Computed values

1. Pt2HgCd (I4/mmm): DFT (r2SCAN) net magnetic moment μ 0.0 μB/atom
2. Li3SnTe (P4/nmm): DFT-PBEsol net magnetic moment μ 0.0 μB/atom
3. Cs4Cu2Cd5S8 (C2): DFT (r2SCAN) net magnetic moment μ 0.0 μB/atom
4. Mg3Cd3In (R3): DFT (r2SCAN) net magnetic moment μ 0.0 μB/atom
5. ZrSnSi2Se6 (C2): r2SCAN+rVV10 net magnetic moment μ 0.0 μB/atom
6. PbSc2Te3Se (R3m): DFT (r2SCAN) net magnetic moment μ 0.0 μB/atom
7. V3B8 (Fmmm): DFT (r2SCAN) net magnetic moment μ 0.0 μB/atom
8. CuCd3AlTe5 (P1): r2SCAN+rVV10 net magnetic moment μ 0.0 μB/atom
9. Na7Cr4O8 (P-3m1): DFT (r2SCAN) net magnetic moment μ 0.0 μB/atom
10. NaCaTi2W2Co4GeAs5 (Pm): DFT (r2SCAN) net magnetic moment μ 0.0 μB/atom
11. RaBa11Te4O24 (I4_1/a): r2SCAN+rVV10 net magnetic moment μ 0.0 μB/atom
12. HgCd3SnTe6 (Cc): hybrid DFT (HSE06) net magnetic moment μ 0.0 μB/atom
13. YTaIr2Sb2 (Pmm2): DFT (r2SCAN) net magnetic moment μ 0.0 μB/atom
14. Sc2TcCu (P4/mmm): DFT (r2SCAN) net magnetic moment μ 0.0 μB/atom
15. palladium monogermanide (PdGe) (Cmcm): DFT (r2SCAN) net magnetic moment μ 0.0 μB/atom
16. CuWMoO7 (P-1): DFT (r2SCAN) net magnetic moment μ 0.0 μB/atom